[r2SCAN] monoclinic Ag₂CdSiSe₂S₂ (Pc), (230) facet (remark: perhaps lowered by a distortion): surface energy per unit area = 0.3 J/m²
[r2SCAN] tetragonal MgAl₂SiN₄ (I4̄2m), (110) facet: surface energy per unit area = 2.4 J/m²
[r2SCAN+rVV10] rhombohedral Cd₂TeS (R3m), (011̄8) facet: surface energy per unit area = 0.4 J/m²
[r2SCAN+rVV10] tetragonal LaInO (P4/nmm), (001) facet: surface energy per unit area = 1.1 J/m²
[r2SCAN] tetragonal Y₄TiN₅ (I4/mmm), (112) facet: surface energy per unit area = 1.1 J/m²
[r2SCAN] Hf2BC (Cmcm), (111) surface: surface energy per unit area = 2.1 J/m²
[r2SCAN] cubic Al₄AsP₃ (P4̄3m), (331) facet (remark: may be polar): surface energy per unit area = 1.3 J/m²
[r2SCAN+rVV10] tetragonal Hg₂SnGeAs₄ (I4̄), (211) facet: surface energy per unit area = 0.6 J/m²
[r2SCAN+rVV10] monoclinic HfSe₃ (P2₁/m), (102) facet: surface energy per unit area = 0.3 J/m²
[r2SCAN+rVV10] tetragonal NiIr₃ (I4/mmm), (110) facet: surface energy per unit area = 3.2 J/m²
[PBEsol] C49 HfSi₂, (021) facet: surface energy per unit area = 1.6 J/m²
[r2SCAN+rVV10] PON (I212121), (100) surface (remark: may be polar): surface energy per unit area = 2.1 J/m²
[r2SCAN+rVV10] NiRhGe (Pnma), (013) surface, no spin: surface energy per unit area = 2.1 J/m²
[r2SCAN] rhombohedral Ba₂LuBiO₆ (R3̄), (011̄2) facet: surface energy per unit area = 1.1 J/m²
[r2SCAN] triclinic Tc₄Al₁₁ (P1̄), (110) facet: surface energy per unit area = 1.7 J/m²
[r2SCAN] orthorhombic PaVO₅ (Pbcm), (011) facet: surface energy per unit area = 0.7 J/m²